DFT results

1. YZr4Ru5 (P4/mmm, #123), (1 1 0) slab, 9.2-Å-thick slab: BEEF-vdW density of states within about 0.2 eV of the Fermi level 0.917 states/eV per atom
2. Sr2PdGa3 (P-6m2, #187): r2SCAN-L density of states within about 0.2 eV of the Fermi level 0.644 states/eV per atom